DFT results

Task: estimate the DFT-PBE result for the cesium rubidium zirconium fluoride CsRbZrF$_6$ (space group No. 164) (P-3m1 ordered phase, 100% dissimilar pairs).
Answer: energy relative to the P3m1 order 0.151 meV/atom

Task: estimate the vdW-DF2 result for a two-dimensional (2D) nanosheet of manganese bismuth telluride MnBi$_2$Te$_4$.
Answer: electron affinity 4.52 eV

Q: What does WC+SOC give for Pd (space group Fm-3m)?
A: The density of states at the Fermi level is 2.512 states/eV per atom and the mean Fermi velocity is 2.505 10⁵ m/s.

Task: estimate the PBE+SOC result for the sodium copper chloride NaCuCl$_2$ (space group No. 156).
Answer: mean electron effective mass 0.33 electron masses

Q: What does HSE06@PBE give for Re$_2$S$_4$Cl$_5$ (space group No. 1)?
A: The net magnetic moment is 0.09 μB per atom.

Q: What does DFT-PBEsol give for the Sc-Ag-Cu compound Sc$_2$AgCu (space group No. 99)?
A: The formation energy is -0.15 eV per atom.

Q: What does DFT-PBEsol give for the scandium gallium nitride Sc$_3$GaN$_4$ (space group No. 156) (in the unit cell of In$_3$GaN$_4$)?
A: The mean distance to the nearest neighbour is 2.078 Å and the mean distance from the Sc site to its 4 nearest neighbours is 2.126 Å.

Q: What does PET-OMat-S (machine-learned potential) give for Ta3NbC2N2 (space group P3m1)?
A: The bulk modulus is 222 GPa.